DFT results

Within DFT (PBEsol), At$_{2}$Cs$_{2}$ORb$_{2}$ (I4/mmm, tetragonal) is found to have a Hill-averaged shear modulus G$_{H}$ of 4.04 GPa, a Young's modulus E in the Hill approximation of 10.79 GPa, a C$_{11}$ of 23.28 GPa, a C$_{12}$ of 7.24 GPa and a C$_{13}$ of 4.46 GPa.
Within DFT (r2SCAN), a (11$\bar{2}$0)-oriented surface of Mg$_{2}$Au$_{4}$AgAl intermetallic (R$\bar{3}$m, rhombohedral) (11.4 Å film) is found to have a N(E) within ~0.2 eV of E$_{F}$ of 0.302 states/eV per atom.
Within PBEsol+DMFT, Cl substituting for S in WMoSSe3 (Pmm2) (1 in 8) is found to have a highest long-lived on-site d-electron moment in the paramagnetic (PM) phase of 0.403 μ_B and a maximum short-time (τ = 0) d-shell moment of 1.792 μ_B.
Within hybrid DFT (HSE06), Y substituting for Pd in Pd2In3 (P-3m1) (16.7% Y) is found to have a N(E) within ~0.4 eV of E$_{F}$ of 0.320 states/eV per atom.